Task: estimate the DFT-LDA result for ZrAuAl2 [Cmcm] (remark: doubtful: it includes the strain energy of another functional's geometry).
Answer: formation energy per atom -0.58 eV/atom

Q: What does GGA-PBEsol give for W2MoVO8 [Cmm2]?
A: The bulk modulus B is 286 GPa.

Task: estimate the HISS result for the Ru_Ta[0] defect in intermetallic TaRu₅Al₄ [P4/mmm] (supercell of 40 atoms).
Answer: DOS within ~0.4 eV of E_F 0.438 states/eV per atom

Q: What does rev-vdW-DF2 give for Bi substituting for Te in 2H-WTe2 [P63/mmc] (1 in 16)?
A: The energy of substitution is 1.52 eV.

Task: estimate the r²SCAN result for the F_O defect (site 2 of 3) in Sn₅O₆ (tin oxide) [P2₁/c] (substitution level 1/24) (remark: doubtful: it includes the strain energy of another functional's geometry).
Answer: energy of substitution 0.35 eV

Task: estimate the r²SCAN result for the (001) face of intermetallic Nb₃WMo₈ [Immm] (9.5 Å thick film).
Answer: specific surface energy 3.60 J/m²

Q: What does PET-OMat-S (machine-learned potential) give for the Ge_Cu[0] defect (5-fold site) in La₂PdCu₃Ge₄ (lanthanum palladium copper germanide) [P4̄m2] (30-atom cell, chemical potentials of the pure elements)?
A: The formation energy is 0.44 eV.

Q: What does r²SCAN give for the (010) surface of Rb2In2As2O [C2/m] (4.3 Å film)?
A: The ionization energy is 2.66 eV.